First-principles data

B3LYP-D4/C-PCM predicts that the second transition state (TS2) on the pathway in which H2PO4⁻ attacks Si(OH)F2-OSiH3 (a cluster representing SiO2) in water and breaks its Si–O bond (3 further explicit waters, etchant at 1 mol/L, associative path; at this point: Si-O breaks and H transfer) has a Si–O distance to the leaving group of 1.901 angstrom and an unsigned wavenumber of the imaginary mode of 474 1/cm.